crystal  symmetry  theory  result
Sb3AsTe6  P21/m  r2SCANh  theoretical least direct gap 0.57 eV; theoretical band gap with spin-orbit coupling 0.38 eV; density 5.69 g/cm³; energy above competing phases 33 meV/atom
kieserite (MgSO4·H2O)  -  hybrid DFT (HSE06)  theoretical least direct gap 7.77 eV